DFT results

Compound  Case  Method  Remark  Quadrupole coupling C_Q of ¹⁷O [MHz]
amorphous InGaZnO4 generated with a cooling rate of 3 K/ps  O atom (bonded to 1 In, 2 Ga and 1 Zn; 2.79 Å from the defect) at an O vacancy holding one H (charge +1; as H on metal; the missing O was bonded to 1 In, 1 Ga and 2 Zn; nearest metals Ga at 1.9 Å, Zn at 2.1 Å, Zn at 2.5 Å, In at 2.6 Å and Ga at 3.5 Å)  HSE06 on r²SCAN geometries  such values missed their lab check; a learned potential made the glass  -3.80